Task: estimate the optB88-vdW//rev-vdW-DF2 result for SiHCl3 adsorbed on Co/Si-terminated CoSi(100) precovered with 1.9 ethylcyclopentadienyl groups per square nanometre (1.56 nm² of surface per periodic cell) (remark: the same calculation in rev-vdW-DF2 missed its lab check on clean surfaces; it may split as it lands).
Answer: chemisorption or physisorption energy (negative if bound) -0.74 eV

Q: What does r2SCAN on HSE06 geometries give for the Ta–Mg complex (Ta_Zr–Mg_Zr) in baddeleyite (ZrO2) (charge 0, spin 1/2, about C1 symmetry, nucleus: Zr with 7 O at 2.06 to 2.26 Å, 2.26 Å from the atom with the most spin) (remark: this charge is never the stable one; the isotropic part is numerically unsure by about 3 MHz; the isotropic part lacks core polarization; in a test radical the isotropic part was over 25% off the all-electron value)?
A: The a_iso(⁹¹Zr) is 9.79 MHz.

Task: estimate the PBEsol ΔSCF on r2SCAN+rVV10 geometries result for a C atom (in a molecule with no bond to the surface; bonded to 3 H and C; one of 8 alike) of intact adsorbed Hf(NEt2)4 on α-cristobalite SiO2(101) slab with single (Q3) silanols at a coverage of 4.9 nm⁻² (surface coverage 0.61 nm⁻²) (remark: not checked against measurements; at best metastable, as a reacted form is lower).
Answer: core-level C 1s binding-energy shift (relative to C bonded to 3 H and C in gaseous Hf(NEt2)4) 0.23 eV

Q: What does ωB97M-V/C-PCM//B3LYP-D4 give for hydrolytic Si–O bond scission of Si(OH)3-OH by H3O⁺ in aqueous acid (plus 4 explicit H2O, etchant conc. 1 M, proceeding associatively on a path other than the lowest found) (remark: this method missed its lab check; probably too high, as the hydronium must stay beside the bond)?
A: The largest free energy barrier at 25 °C measured from the reactants or any preceding minimum is 77.7 kJ mol⁻¹.

Q: What does ωB97X-D3(BJ) give for the transition state of the gas-phase reaction MoCp2 + Si(OH)2(OSiH3)2 → MoH(OSi(OH)(OSiH3)2)Cp2 (triplet path; second reactant: a molecular model of a geminal silanol; surface modeled: silica)?
A: The unsigned imaginary frequency νi is 732 cm^-1, the sum of Hirshfeld charges on the atoms of the first reactant is 0.55 e and the integrated spin density on the atoms of reactant 1 is 1.87.

Q: What does r2SCAN on r2SCAN+rVV10 geometries give for 2H-MoTe2 (P63/mmc) with V on 4.17% of the Mo sites (5.4×10²⁰ cm⁻³) (bulk layered crystal, periodic array of neutral dopants, at the undoped r2SCAN+rVV10 lattice, no spin-orbit coupling) (remark: not checked against measurements; the sampled k-points may miss some valleys)?
A: The hole Fermi energy (Ev − EF) with the acceptors replaced by host atoms and their holes compensated by jellium is 0.138 eV.

Task: estimate the HSE06 ΔSCF result for a Si atom (bonded to 5 O at 1.65 to 1.83 Å; 2.3 Å from the defect's centre; 1.1 Å into the amorphous SiO2 from the interface) at interstitial H (charge +1; 1.5 Å into the amorphous SiO2 from the interface) in a stack of m-HfO2(001) on a-SiO2 (remark: atoms' shifts narrowly missed their lab check; one small model of the interface; the frozen core made Si's shifts 12% too large in test molecules).
Answer: change in the same atom's Si 2p binding energy on introducing the defect 1.27 eV

Task: estimate the PBEsol result for a single adsorbed Bi atom on θ-TaN(0001) bearing a full NH layer at the next N positions (prior to any reaction with the substrate) (remark: the same calculation in r2SCAN+rVV10 missed its lab check; the intact adatom is only metastable; an idealized termination).
Answer: −E_ads, relative to the free atom (positive for stable adsorption) 0.79 eV

Q: What does HSE06 ΔSCF on r2SCAN+rVV10 geometries give for a C atom (bonded to 2 H, O and C; C-O 1.46 Å, C-C 1.50 Å) of intact adsorbed Si(OEt)4 on fluorinated m-HfO2(-111) slab with 18.3 F atoms per nm² of surface (surface coverage 0.76 nm⁻²) (remark: not checked against measurements; the surface is metastable, as it has a lower form; a bond of the surface opens)?
A: The core-level C 1s binding-energy shift relative to C bonded to 2 H, O and C in gaseous Si(OEt)4 is 0.93 eV.

Task: estimate the r²SCAN result for Mn at an interstitial site in Al8SbAs7 [F-43m] (chemically ordered alloy).
Answer: Bader charge on Mn for defect charge state q = +2 0.84 e, Bader charge on Mn for defect charge state q = +1 0.65 e and Bader charge on Mn for defect charge state q = 0 0.36 e

Task: estimate the transition-state theory on PBEsol with r2SCAN+rVV10's prefactor result for a single Mg adatom on Ge(100)-(2×1):H (1 H per Ge dimer atom) (remark: the same calculation in r2SCAN+rVV10 missed its lab check on barriers; the prefactor is assumed, and may be tenfold off).
Answer: site-to-site jump frequency per path along the second-easiest direction at 25 °C 1.5e+06 s⁻¹, site-to-site jump frequency per path along the second-easiest direction at 100 °C 2.9e+07 s⁻¹, site-to-site jump frequency per path along the second-easiest direction at 250 °C 8.5e+08 s⁻¹ and site-to-site jump frequency per path along the second-easiest direction at 400 °C 5.6e+09 s⁻¹

Task: estimate the r2SCAN+rVV10 result for a vacuum-separated ZrO2 (-111) slab containing 6 cation layers and constructed from the monoclinic structure (space group P21/c) (2 H2O per side, doping 2 Al_Zr and 1 V_O per 44 Å² cell, dopants in the cation layer under the surface one) (remark: not checked against measurements).
Answer: mean CN_eff(Al) 5.4, average nearest-neighbor bond length of Al 1.891 angstrom, average atoms-in-molecules (AIM) charge on aluminum 2.52 e, distance between the two closest Al atoms 3.26 angstrom, minimum distance r_min from Al to the O vacancy site 2.38 angstrom and average change in bond vectors far from the dopants 0.08 angstrom

Q: What does ωB97X-D3(BJ) give for the reactant complex of the gas-phase ligand exchange TaH3Cp2 + Al(CH3)3 → TaH2(CH3)Cp2 + AlH(CH3)2 (multiplicity = 1)?
A: The Al-H internuclear distance for the bond formed in going from reactants to products is 1.79 angstrom and the bond order (Mayer) of the Al–H bond formed on going from reactants to products is 0.24.

Q: What does r2SCAN on HSE06 geometries give for the Hf–Ca complex (Hf_Al–Ca_Al) in wurtzite AlN (charge -1, spin 1/2, about C1 symmetry, nucleus: Ca with 4 N at 2.19 to 2.24 Å, part of the defect, 3.11 Å from the atom with the most spin)?
A: The eQV_zz/h for ⁴³Ca is 1.36 MHz and the Voronoi spin population of the atom is 0.049 electrons.

Q: What does r²SCAN give for an H atom (of a hydroxyl; nearest O at 0.967 and 2.14 Å; its O has Zn at 2.01 Å (which has 5 O), Ga at 2.06 Å (6 O)) at interstitial H (charge -1; as a hydroxyl; nearest metals Zn at 2.5 Å, Ga at 2.5 Å, Zn at 2.5 Å, Ga at 2.7 Å and Zn at 3.0 Å) in a-In–Ga–Zn–O with cation ratio In:Ga:Zn = 1:3:6 (remark: such values missed their lab check, which had only other elements; a learned potential made the glass; metals trap two of the electrons, and in HSE06 such forms are almost never as stable as charge +1; includes a lasting rearrangement of the glass)?
A: The ²H quadrupole coupling C_Q (eQV_zz/h) is 0.296 MHz and the ηQ is 0.06.

Q: What does r²SCAN give for N on Si's site with added H near the interface of pseudomorphic Si0.75Ge0.25 on Si(001) (Si side of interface 1, d = 0.3 Å) (remark: one site in one model; shallow levels aren't counted)?
A: The charge state stable throughout the band gap of Si0.75Ge0.25 is 0.00 e.